r2SCAN with HSE06 band edges run on film of AgTi on a-Al2O3 (remark: a learned potential made the glass; doubtful) finished: p-type barrier height = 4.56 eV
r2SCAN with HSE06 band edges run on Mo3Si/InAlP2 (001) interface (remark: this method failed a lab check: a barrier's change between two contacts on one III–V crystal; this method failed a lab check: a barrier's change between two nitrides or other such compounds on Si or Ge) finished: n-type barrier height = 0.971 eV, p-type barrier height = 1.26 eV
r2SCAN+rVV10 with HSE06 band edges run on cubic Si (110)/rhombohedral RbSmO2 (10-14) interface (remark: 4f levels left out) finished: valence band offset (Si relative to RbSmO2) = 2.69 eV, conduction band offset (Si relative to RbSmO2) = -1.08 eV
DFT (r2SCAN) run on film of RuSi3 on a-HfSiO4 (remark: a learned potential made the glass; this method failed a lab check: effective work function on HfO₂) finished: WF_eff = 4.43 eV